Calculated properties

PBEsol run on Sn5C3Ge2 (space group #156), point defect Va_Ge^0 (site 1 of 2), 30-atom host supercell finished: average DOS within approximately ±0.4 eV of the Fermi level = 0.170 states/eV per atom
TASK run on CeAg2In Heusler compound finished: average DOS within approximately ±0.4 eV of the Fermi level = 0.766 states/eV per atom, DOS spin polarization near EF = 51.45 %, largest single-site spin moment (m_max) = 0.899 μ_B; vs observed: ordered moment 0.97 μB (L2_1 (Heusler), for Ce, neutron diffraction)
HSE06 run on Ag2Cu intermetallic (space group #12) finished: average DOS within approximately ±0.4 eV of the Fermi level = 0.246 states/eV per atom
HSE06 run on SrNb6Sn6 intermetallic (space group #191), point defect Sr_Sn^0 (site 3 of 3), 26-atom host supercell finished: average DOS within approximately ±0.4 eV of the Fermi level = 0.386 states/eV per atom
HISS run on PtNiCuAl3 intermetallic (space group #156) finished: average DOS within approximately ±0.4 eV of the Fermi level = 0.201 states/eV per atom
rMS-RPBEl run on Mg4AuSn intermetallic (space group #166), point defect O_i^0, 24-atom host supercell finished: average DOS within approximately ±0.4 eV of the Fermi level = 0.374 states/eV per atom
rev-vdW-DF2 run on niobium tungsten molybdenum selenide (NbWMoSe6) (space group #8), point defect N_Se (site 3 of 6), 1 in every 18 substituted finished: average DOS within approximately ±0.4 eV of the Fermi level = 0.419 states/eV per atom
HSE06 run on HfRhAs (space group Pnma) finished: average DOS within approximately ±0.4 eV of the Fermi level = 0.137 states/eV per atom
LDA run on GeSbTe3, sheet finished: average DOS within approximately ±0.4 eV of the Fermi level = 0.527 states/eV per atom
r²SCAN run on LaAuGa2Al4 intermetallic (space group #123), point defect Cd_Ga, 1 in every 8 substituted finished: average DOS within approximately ±0.4 eV of the Fermi level = 0.222 states/eV per atom
HSEsol run on BaLaPd2Ga2 intermetallic (space group #164), point defect Co_Pd, 1 in every 8 substituted finished: average DOS within approximately ±0.4 eV of the Fermi level = 0.636 states/eV per atom
r²SCAN run on RePtFe2 intermetallic (space group #12) (remark: not the ground state; doubtful) finished: average DOS within approximately ±0.4 eV of the Fermi level = 0.890 states/eV per atom, DOS spin polarization near EF = -11.50 %, largest single-site spin moment (m_max) = 2.192 μ_B